DFT-r2SCAN run on Sc2N [P63mc], +3.6% biaxial strain in the (11-20) plane, other dimensions held finished: lowest Γ-point phonon frequency excluding acoustic modes (imaginary reported as negative) = 46.45 cm^-1
DFT-HSE06 run on BaSnF6 [#225], biaxial ε_∥ = +1.6%, (001) plane finished: lowest Γ-point phonon frequency excluding acoustic modes (imaginary reported as negative) = 39.24 cm^-1
DFT-PBEsol run on NiAlSn [#216] finished: lowest Γ-point phonon frequency excluding acoustic modes (imaginary reported as negative) = 206.6 cm^-1, electron-phonon coupling constant λ = 0.274, electron mean free path λ (300 K) = 18.33 nm
DFT-r2SCAN run on CsBi2F7 [#65], under uniaxial strain of +1.5% in the [001] direction finished: lowest Γ-point phonon frequency excluding acoustic modes (imaginary reported as negative) = -103.1 cm^-1
PET-OMat-S (machine-learned potential) run on YCoAl2 [#63], under uniaxial strain of +0.5% in the [100] direction finished: lowest Γ-point phonon frequency excluding acoustic modes (imaginary reported as negative) = 113.7 cm^-1
DFT-PBEsol run on Zr4V3CrGe4 [#12], P = 5 GPa finished: lowest Γ-point phonon frequency excluding acoustic modes (imaginary reported as negative) = -30.14 cm^-1
DFT-r2SCAN run on TiSiC2 [#115], +2% [001] uniaxial strain, lateral dimensions fixed finished: lowest Γ-point phonon frequency excluding acoustic modes (imaginary reported as negative) = 147.0 cm^-1
r²SCAN+D4 run on CaO2 [C2/c] finished: lowest Γ-point phonon frequency excluding acoustic modes (imaginary reported as negative) = 171.0 cm^-1, mean clamped-ion dielectric constant = 3.212, orientationally averaged refractive index in the long-wavelength limit = 1.792; vs measured: CaO2 (tetragonal, I4/mmm): refractive index 1.895 (at 589 nm)